Relaxed structures from a DFT study of these cases:
- the reaction Sn(CH3CN)* + CH3CN(g) → Sn(CH3CN)2* at a top Sn atom (originally bonded to 6 F) on SnF4(001)
- the reaction Sn(CH3CN)2* + 4 F* → Sn vacancy + SnF4(CH3CN)2(g) at a top Sn atom (originally bonded to 6 F) on SnF4(001)
- the reaction Sn* + 4 F* → Sn vacancy + SnF4(g) at a top Sn atom (originally bonded to 6 F) on SnF4(001)
- the reaction Sn* + 4 F* + 2 CH3CN(g) → Sn vacancy + SnF4(CH3CN)2(g) at a top Sn atom (originally bonded to 6 F) on SnF4(001)
- the etch reaction SnF4(s) + 2 CH3CN(g) → SnF4(CH3CN)2(g) of bulk SnF4 (I4/mmm)
- a top Sn atom (originally bonded to 6 F) carrying 1 CH3CN on SnF4(001)
- a top Sn atom (originally bonded to 6 F) carrying 2 CH3CN on SnF4(001)

They can include metastable forms and reference structures, such as a clean host or a free molecule. Learned potentials proposed many of the starting structures, and made any amorphous part.

A slab (4 C, 120 F, 6 H, 2 N and 30 Sn atoms), relaxed in r2SCAN+rVV10 with the first 40 atoms held:
162
Lattice="12.8433 0 0 0.0001 12.8432 0 0 0 30" pbc="T T F"
F 6.421 -0.001 6
F 2.568 1.284 6
F 11.558 2.568 6
F 7.705 3.852 6
F 3.853 5.136 6
F 0 6.421 6
F 8.99 7.705 6
F 5.137 8.99 6
F 1.284 10.274 6
F 10.274 11.558 6
Sn 6.421 -0.001 7.871
F 4.495 0.642 7.851
F 10.916 0.641 7.852
Sn 2.568 1.284 7.872
F 0.641 1.926 7.852
F 7.064 1.926 7.851
Sn 11.558 2.568 7.872
F 3.21 3.21 7.852
F 9.632 3.211 7.852
Sn 7.705 3.852 7.872
F 5.779 4.495 7.852
F 12.201 4.494 7.852
Sn 3.852 5.137 7.872
F 1.926 5.779 7.852
F 8.348 5.779 7.852
Sn -0.001 6.421 7.871
F 4.495 7.063 7.851
F 10.916 7.063 7.852
Sn 8.99 7.705 7.872
F 0.642 8.347 7.852
F 7.063 8.348 7.852
Sn 5.137 8.989 7.872
F 3.21 9.632 7.852
F 9.633 9.632 7.852
Sn 1.284 10.274 7.872
F 5.779 10.916 7.852
F 12.201 10.916 7.852
Sn 10.274 11.558 7.872
F 1.927 12.2 7.852
F 8.348 12.2 7.852
F 2.571 1.282 9.761
F 8.964 1.284 9.815
F 5.139 2.55 9.83
F 11.56 2.568 9.762
F 7.705 3.849 9.762
F 1.28 3.853 9.819
F 3.849 5.127 9.761
F 10.278 5.137 9.813
F 0 6.426 9.761
F 6.419 6.417 9.806
F 2.561 7.699 9.813
F 8.994 7.708 9.761
F 5.133 8.991 9.762
F 11.57 8.99 9.819
F 1.286 10.279 9.761
F 7.715 10.279 9.806
F 3.851 11.568 9.81
F 10.275 11.561 9.762
F 0.011 12.841 9.801
F 6.417 12.841 9.761
Sn 0 0.003 11.69
F 10.911 0.645 11.662
Sn 8.988 1.282 11.705
F 0.666 1.923 11.71
F 7.054 1.899 11.749
Sn 5.132 2.563 11.719
F 3.194 3.177 11.722
F 9.639 3.21 11.702
Sn 1.282 3.855 11.709
F 5.772 4.493 11.689
F 12.203 4.513 11.71
Sn 10.274 5.14 11.703
F 1.922 5.779 11.704
F 8.355 5.798 11.689
Sn 6.42 6.415 11.697
F 4.489 7.038 11.698
F 10.922 7.065 11.709
Sn 2.569 7.701 11.704
F 7.061 8.338 11.688
F 0.653 8.38 11.733
Sn 11.562 8.992 11.709
F 3.186 9.63 11.692
F 9.64 9.641 11.692
Sn 7.707 10.267 11.696
F 5.791 10.92 11.69
F 12.219 10.915 11.713
Sn 3.856 11.551 11.699
F 1.931 12.215 11.721
F 8.328 12.203 11.74
F 4.485 0.638 11.751
F 12.753 0.059 13.571
F 9.033 1.291 13.593
F 5.118 2.616 13.602
F 11.62 2.624 13.648
F 1.285 3.872 13.597
F 7.73 3.912 13.587
F 10.273 5.154 13.594
F 6.429 6.4 13.588
F 2.566 7.689 13.591
F 5.11 8.904 13.626
F 11.539 9.004 13.597
F 7.724 10.217 13.58
F 3.906 11.46 13.575
F 3.83 5.086 13.697
F 0.013 6.498 13.695
F 8.989 7.711 13.68
F 10.291 11.572 13.679
F 1.302 10.533 13.825
F 2.539 1.068 13.888
F 6.309 12.819 13.89
F 7.08 1.935 15.408
Sn 11.642 2.665 15.533
F 9.666 3.224 15.538
Sn 7.72 3.84 15.472
Sn 5.066 8.925 15.512
F 5.88 10.807 15.499
F 8.288 12.091 15.549
F 10.939 0.711 15.59
F 5.792 4.46 15.613
F 12.163 4.636 15.627
Sn 3.811 5.008 15.582
F 1.927 5.796 15.634
F 8.365 5.768 15.613
Sn 0.047 6.599 15.579
F 4.516 6.962 15.629
F 10.919 7.158 15.625
Sn 8.969 7.733 15.564
F 7.01 8.277 15.602
F 0.673 8.518 15.632
F 3.115 9.394 15.625
Sn 10.292 11.6 15.563
F 0.744 2.233 15.727
F 3.159 3.1 15.68
F 9.551 9.685 15.667
Sn 1.359 10.576 15.711
F 12.079 10.703 15.742
Sn 2.499 1.05 15.776
F 4.648 1.012 15.827
Sn 6.377 12.822 15.788
F 3.042 11.867 15.908
F 0.841 12.597 15.936
F 11.495 2.637 17.424
F 7.77 3.737 17.368
F 8.943 7.709 17.446
F 5.095 9.018 17.409
F 10.169 11.771 17.448
N 7.517 0.681 17.53
F 3.858 5.052 17.464
F 0.028 6.552 17.46
F 1.357 10.349 17.588
N 5.354 12.077 17.593
F 2.582 1.177 17.662
C 8.275 1.093 18.287
C 4.616 11.659 18.365
H 9.945 2.221 18.698
H 3.232 10.24 18.912
C 9.218 1.603 19.231
C 3.684 11.145 19.32
H 2.903 11.89 19.48
H 9.736 0.767 19.703
H 8.697 2.206 19.975
H 4.198 10.919 20.254

A slab (4 C, 120 F, 6 H, 2 N and 30 Sn atoms), relaxed in r2SCAN+rVV10 with the first 40 atoms held:
162
Lattice="12.8433 0 0 0.0001 12.8432 0 0 0 30" pbc="T T F"
F 6.421 -0.001 6
F 2.568 1.284 6
F 11.558 2.568 6
F 7.705 3.852 6
F 3.853 5.136 6
F 0 6.421 6
F 8.99 7.705 6
F 5.137 8.99 6
F 1.284 10.274 6
F 10.274 11.558 6
Sn 6.421 -0.001 7.871
F 4.495 0.642 7.851
F 10.916 0.641 7.852
Sn 2.568 1.284 7.872
F 0.641 1.926 7.852
F 7.064 1.926 7.851
Sn 11.558 2.568 7.872
F 3.21 3.21 7.852
F 9.632 3.211 7.852
Sn 7.705 3.852 7.872
F 5.779 4.495 7.852
F 12.201 4.494 7.852
Sn 3.852 5.137 7.872
F 1.926 5.779 7.852
F 8.348 5.779 7.852
Sn -0.001 6.421 7.871
F 4.495 7.063 7.851
F 10.916 7.063 7.852
Sn 8.99 7.705 7.872
F 0.642 8.347 7.852
F 7.063 8.348 7.852
Sn 5.137 8.989 7.872
F 3.21 9.632 7.852
F 9.633 9.632 7.852
Sn 1.284 10.274 7.872
F 5.779 10.916 7.852
F 12.201 10.916 7.852
Sn 10.274 11.558 7.872
F 1.927 12.2 7.852
F 8.348 12.2 7.852
F 6.423 0 9.761
F 2.577 1.28 9.762
F 8.978 1.259 9.77
F 5.138 2.56 9.823
F 11.558 2.564 9.761
F 7.705 3.847 9.761
F 1.284 3.854 9.817
F 3.853 5.133 9.761
F 10.286 5.173 9.802
F 0.002 6.423 9.761
F 6.425 6.423 9.819
F 2.567 7.703 9.813
F 8.987 7.715 9.761
F 5.136 8.994 9.762
F 11.55 8.992 9.83
F 1.281 10.275 9.762
F 3.879 11.559 9.814
F 10.267 11.558 9.761
F 12.841 12.838 9.797
F 7.697 10.296 9.863
F 9.64 3.228 11.609
Sn 0.002 -0.001 11.687
F 4.533 0.631 11.746
F 10.917 0.615 11.683
Sn 8.997 1.294 11.656
F 0.653 1.924 11.694
F 7.058 1.899 11.715
Sn 5.142 2.571 11.713
F 3.214 3.213 11.701
Sn 1.287 3.851 11.707
F 5.793 4.496 11.703
F 12.206 4.496 11.706
Sn 10.277 5.141 11.693
F 1.926 5.777 11.712
F 8.35 5.785 11.717
Sn 6.422 6.427 11.71
F 4.484 7.038 11.699
F 10.907 7.067 11.725
Sn 2.567 7.705 11.703
F 0.636 8.339 11.702
F 7.061 8.35 11.706
Sn 11.556 8.992 11.72
F 3.199 9.632 11.694
F 9.634 9.647 11.738
F 12.163 10.928 11.72
Sn 3.85 11.56 11.702
F 1.925 12.204 11.663
Sn 7.706 10.283 11.753
F 5.784 10.95 11.778
F 8.34 12.215 11.761
F 9.104 1.449 13.519
F 5.13 2.602 13.599
F 1.311 3.854 13.598
F 10.273 5.094 13.584
F 6.42 6.418 13.6
F 2.537 7.694 13.594
F 5.068 8.911 13.595
F 11.563 8.968 13.608
F 7.685 10.193 13.639
F 1.193 10.27 13.632
F 3.761 11.557 13.585
F 0.035 12.833 13.575
F 2.605 1.293 13.657
F 11.657 2.541 13.661
F 7.695 3.822 13.676
F 3.877 5.136 13.692
F 12.82 6.395 13.68
F 8.983 7.715 13.705
F 10.07 11.546 13.85
F 6.722 12.818 14.042
F 5.585 10.956 15.385
Sn 2.72 1.233 15.539
Sn 11.642 2.468 15.545
Sn 5.067 9.051 15.48
Sn 1.136 10.297 15.517
F 11.269 0.51 15.647
F 4.641 0.653 15.57
F 9.678 3.126 15.592
Sn 7.739 3.805 15.56
F 12.213 4.436 15.614
Sn 3.879 5.148 15.577
F 8.365 5.748 15.577
F 1.926 5.759 15.598
Sn 12.818 6.383 15.566
F 10.872 6.981 15.642
F 4.457 7.101 15.626
Sn 8.95 7.716 15.591
F 0.58 8.334 15.617
F 6.998 8.348 15.605
F 3.089 9.614 15.555
F 1.915 12.191 15.582
F 8.781 0.4 15.671
F 0.789 1.968 15.668
F 6.788 2.033 15.745
F 3.293 3.191 15.654
F 5.84 4.589 15.667
F 9.802 9.546 15.728
F 12.069 10.892 15.653
Sn 10.023 11.622 15.739
Sn 6.702 12.76 15.943
F 7.927 11.158 16.288
F 2.729 1.129 17.435
F 11.565 2.528 17.439
F 0.006 6.378 17.445
F 5.03 9.116 17.378
F 1.25 10.302 17.41
F 7.857 3.848 17.453
F 3.851 5.152 17.458
F 8.878 7.641 17.469
F 10.282 11.699 17.61
N 5.423 12.151 17.6
N 7.598 0.734 17.849
C 4.603 11.784 18.311
C 8.319 1.247 18.581
H 2.966 10.585 18.67
H 10.239 1.82 19.042
C 3.57 11.332 19.191
H 2.935 12.181 19.449
C 9.236 1.896 19.469
H 8.964 2.949 19.54
H 4.013 10.894 20.086
H 9.208 1.424 20.451

A slab (4 C, 120 F, 6 H, 2 N and 30 Sn atoms), relaxed in r2SCAN+rVV10 with the first 40 atoms held:
162
Lattice="12.8433 0 0 0.0001 12.8432 0 0 0 30" pbc="T T F"
F 6.421 -0.001 6
F 2.568 1.284 6
F 11.558 2.568 6
F 7.705 3.852 6
F 3.853 5.136 6
F 0 6.421 6
F 8.99 7.705 6
F 5.137 8.99 6
F 1.284 10.274 6
F 10.274 11.558 6
Sn 6.421 -0.001 7.871
F 4.495 0.642 7.851
F 10.916 0.641 7.852
Sn 2.568 1.284 7.872
F 0.641 1.926 7.852
F 7.064 1.926 7.851
Sn 11.558 2.568 7.872
F 3.21 3.21 7.852
F 9.632 3.211 7.852
Sn 7.705 3.852 7.872
F 5.779 4.495 7.852
F 12.201 4.494 7.852
Sn 3.852 5.137 7.872
F 1.926 5.779 7.852
F 8.348 5.779 7.852
Sn -0.001 6.421 7.871
F 4.495 7.063 7.851
F 10.916 7.063 7.852
Sn 8.99 7.705 7.872
F 0.642 8.347 7.852
F 7.063 8.348 7.852
Sn 5.137 8.989 7.872
F 3.21 9.632 7.852
F 9.633 9.632 7.852
Sn 1.284 10.274 7.872
F 5.779 10.916 7.852
F 12.201 10.916 7.852
Sn 10.274 11.558 7.872
F 1.927 12.2 7.852
F 8.348 12.2 7.852
F 6.421 0.001 9.761
F 12.841 0.003 9.82
F 2.573 1.283 9.761
F 5.161 2.556 9.767
F 11.549 2.565 9.761
F 7.706 3.845 9.761
F 1.247 3.864 9.802
F 3.857 5.137 9.761
F 10.273 5.129 9.83
F 6.426 6.419 9.797
F 12.841 6.423 9.761
F 2.567 7.706 9.818
F 8.99 7.702 9.762
F 5.14 8.998 9.762
F 11.562 8.989 9.814
F 1.287 10.275 9.761
F 7.706 10.301 9.814
F 3.861 11.559 9.824
F 10.27 11.558 9.762
F 8.969 1.275 9.863
F 3.193 3.218 11.607
Sn 12.837 0 11.71
F 4.522 0.636 11.714
F 10.913 0.639 11.707
F 0.636 1.928 11.718
Sn 5.126 2.575 11.653
F 9.618 3.212 11.738
Sn 1.28 3.856 11.693
F 5.805 4.495 11.682
F 12.197 4.486 11.725
Sn 10.272 5.135 11.72
F 8.337 5.741 11.72
F 1.925 5.784 11.707
Sn 6.422 6.424 11.687
F 4.497 7.074 11.694
F 10.925 7.058 11.703
Sn 2.57 7.709 11.709
F 0.644 8.348 11.713
F 7.061 8.347 11.663
Sn 11.56 8.988 11.705
F 3.208 9.636 11.702
F 9.632 9.62 11.695
Sn 7.704 10.271 11.702
F 12.226 10.905 11.701
F 5.79 10.954 11.747
Sn 3.85 11.564 11.713
F 1.925 12.214 11.704
Sn 8.981 1.285 11.753
F 7.049 1.919 11.76
F 8.314 12.206 11.778
F 4.97 2.683 13.515
F 9.069 1.263 13.638
F 1.327 3.85 13.583
F 10.297 5.141 13.608
F 6.432 6.456 13.574
F 8.995 7.616 13.632
F 2.566 7.732 13.6
F 11.571 8.959 13.595
F 7.707 10.182 13.585
F 10.352 11.489 13.597
F 3.819 11.552 13.599
F 0.003 12.841 13.601
F 2.601 1.27 13.68
F 11.55 2.561 13.705
F 3.879 5.237 13.663
F 0.029 6.399 13.682
F 5.126 9.022 13.656
F 1.285 10.298 13.695
F 7.724 3.652 13.845
F 6.445 0.296 14.038
F 8.308 12.005 15.387
Sn 3.954 5.218 15.547
Sn 8.968 7.558 15.517
Sn 5.188 9.14 15.538
Sn 10.213 11.49 15.482
F 10.915 0.577 15.606
Sn 2.618 1.316 15.564
F 0.674 1.941 15.578
Sn 11.55 2.528 15.591
F 3.296 3.254 15.587
F 12.286 4.45 15.642
F 5.914 4.847 15.643
F 1.986 5.791 15.621
Sn 0.039 6.396 15.567
F 10.931 7.001 15.615
F 0.663 8.347 15.601
F 7.074 8.336 15.58
F 9.651 9.511 15.557
Sn 1.274 10.301 15.579
F 12.164 10.881 15.629
F 5.769 11.059 15.565
F 6.026 2.359 15.658
F 9.72 3.382 15.728
Sn 7.645 3.602 15.734
F 8.374 5.647 15.652
F 4.454 7.209 15.672
F 3.23 9.712 15.656
F 1.835 12.261 15.671
F 4.391 0.366 15.752
Sn 6.506 0.282 15.94
F 8.109 1.506 16.285
F 3.902 5.128 17.439
F 0.036 6.431 17.446
F 8.962 7.671 17.41
F 5.294 9.149 17.434
F 10.144 11.453 17.379
F 2.576 1.441 17.455
F 11.623 2.457 17.469
F 1.268 10.272 17.46
F 7.561 3.861 17.605
N 7.101 11.846 17.598
N 5.703 1.198 17.846
C 7.468 11.025 18.31
C 5.223 1.945 18.573
H 8.675 9.395 18.669
H 4.934 3.896 19.159
C 7.921 9.99 19.188
H 3.531 2.824 19.343
H 7.073 9.349 19.435
C 4.614 2.895 19.455
H 8.349 10.431 20.088
H 4.905 2.693 20.486

A slab (4 C, 120 F, 6 H, 2 N and 30 Sn atoms), relaxed in r2SCAN+rVV10 with the first 40 atoms held:
162
Lattice="12.8433 0 0 0.0001 12.8432 0 0 0 30" pbc="T T F"
F 6.421 -0.001 6
F 2.568 1.284 6
F 11.558 2.568 6
F 7.705 3.852 6
F 3.853 5.136 6
F 0 6.421 6
F 8.99 7.705 6
F 5.137 8.99 6
F 1.284 10.274 6
F 10.274 11.558 6
Sn 6.421 -0.001 7.871
F 4.495 0.642 7.851
F 10.916 0.641 7.852
Sn 2.568 1.284 7.872
F 0.641 1.926 7.852
F 7.064 1.926 7.851
Sn 11.558 2.568 7.872
F 3.21 3.21 7.852
F 9.632 3.211 7.852
Sn 7.705 3.852 7.872
F 5.779 4.495 7.852
F 12.201 4.494 7.852
Sn 3.852 5.137 7.872
F 1.926 5.779 7.852
F 8.348 5.779 7.852
Sn -0.001 6.421 7.871
F 4.495 7.063 7.851
F 10.916 7.063 7.852
Sn 8.99 7.705 7.872
F 0.642 8.347 7.852
F 7.063 8.348 7.852
Sn 5.137 8.989 7.872
F 3.21 9.632 7.852
F 9.633 9.632 7.852
Sn 1.284 10.274 7.872
F 5.779 10.916 7.852
F 12.201 10.916 7.852
Sn 10.274 11.558 7.872
F 1.927 12.2 7.852
F 8.348 12.2 7.852
F 0.011 0 9.803
F 2.572 1.281 9.761
F 8.969 1.284 9.801
F 5.138 2.558 9.812
F 11.562 2.571 9.761
F 1.284 3.848 9.827
F 7.704 3.851 9.762
F 3.851 5.128 9.761
F 10.285 5.144 9.811
F 0.001 6.425 9.761
F 6.419 6.429 9.805
F 2.559 7.703 9.823
F 8.99 7.709 9.761
F 5.131 8.991 9.761
F 11.563 8.99 9.821
F 1.285 10.275 9.76
F 7.708 10.281 9.825
F 3.852 11.564 9.805
F 10.275 11.559 9.761
F 6.416 12.842 9.762
F 10.915 0.649 11.649
Sn 12.84 0.002 11.693
F 4.492 0.642 11.738
Sn 8.996 1.289 11.69
F 0.656 1.924 11.722
F 7.062 1.903 11.723
Sn 5.141 2.566 11.701
F 3.201 3.17 11.727
F 9.649 3.218 11.684
Sn 1.285 3.852 11.718
F 5.779 4.496 11.684
F 12.204 4.503 11.725
Sn 10.277 5.143 11.702
F 1.917 5.78 11.701
F 8.351 5.791 11.685
Sn 6.42 6.422 11.695
F 4.49 7.047 11.701
F 10.93 7.064 11.704
Sn 2.565 7.703 11.713
F 0.648 8.381 11.745
F 7.05 8.352 11.71
Sn 11.555 8.995 11.711
F 3.184 9.632 11.705
F 9.629 9.643 11.704
Sn 7.701 10.281 11.716
F 5.779 10.914 11.701
F 12.223 10.909 11.714
Sn 3.847 11.557 11.693
F 1.917 12.197 11.706
F 8.344 12.208 11.733
F 12.731 0.026 13.573
F 9.072 1.334 13.573
F 5.163 2.596 13.585
F 1.307 3.877 13.606
F 7.744 3.879 13.601
F 3.836 5.098 13.646
F 10.262 5.159 13.593
F 6.433 6.399 13.586
F 2.561 7.676 13.601
F 8.99 7.701 13.621
F 11.522 8.99 13.599
F 7.699 10.244 13.606
F 3.876 11.512 13.568
F 11.636 2.616 13.719
F 0.007 6.476 13.706
F 5.06 8.907 13.659
F 10.291 11.562 13.666
F 2.433 1.042 13.832
F 6.473 12.749 13.825
F 1.34 10.504 13.905
F 4.585 0.746 15.506
F 7.194 1.867 15.485
Sn 7.743 3.816 15.485
Sn 3.81 4.964 15.528
Sn 8.958 7.734 15.503
F 7.016 8.342 15.531
Sn 5.027 8.901 15.545
F 5.549 10.897 15.512
F 8.445 12.417 15.536
F 11.014 0.676 15.639
Sn 11.664 2.641 15.605
F 3.243 3.038 15.592
F 9.682 3.244 15.597
F 5.789 4.407 15.563
F 12.165 4.624 15.645
F 1.934 5.76 15.645
F 8.343 5.776 15.604
Sn 0.038 6.564 15.591
F 4.533 6.913 15.647
F 10.899 7.155 15.631
F 0.647 8.474 15.643
F 9.482 9.705 15.617
Sn 10.323 11.604 15.551
Sn 2.486 0.968 15.719
F 12.072 10.657 15.717
Sn 6.419 12.775 15.725
F 0.786 2.23 15.756
F 3.081 9.285 15.755
Sn 1.343 10.521 15.795
F 2.995 11.781 15.992
F 0.822 12.579 15.956
F 7.652 3.785 17.38
F 3.882 4.948 17.421
F 8.894 7.749 17.395
F 5.255 8.946 17.429
N 7.047 11.494 17.42
F 10.164 11.594 17.443
F 11.527 2.625 17.482
F 0.011 6.523 17.472
N 5.99 1.051 17.577
F 2.746 1.255 17.575
F 1.228 10.29 17.657
C 7.476 10.777 18.206
C 5.574 1.834 18.307
H 5.488 3.783 18.953
H 9.054 9.695 18.962
H 3.97 2.864 19.067
C 5.052 2.816 19.206
H 7.45 8.95 19.154
C 8.006 9.888 19.194
H 5.293 2.546 20.233
H 7.916 10.345 20.179

A molecule (4 C, 4 F, 6 H, 2 N and 1 Sn atoms), relaxed in r2SCAN+rVV10:
17
pbc="F F F"
Sn -1.158 -1.34 -0.266
F -0.29 -1.175 -1.972
F -1.495 -0.886 1.569
F -2.968 -1.242 -0.891
F -0.877 -3.221 -0.019
N 1.029 -1.119 0.458
C 2.081 -1.385 0.827
C 3.403 -1.721 1.289
H 3.705 -2.676 0.858
H 4.111 -0.951 0.983
H 3.405 -1.802 2.375
N -1.173 0.966 -0.463
C -1.528 2.034 -0.683
C -1.975 3.374 -0.962
H -2.662 3.701 -0.182
H -2.487 3.393 -1.924
H -1.121 4.05 -0.997
